Simulation summary

compound; symmetry; functional; average Zn nearest-neighbor distance [angstrom]
Mg1 O2 S2 Zn3; Pmm2, no. 25; HSE; 2.022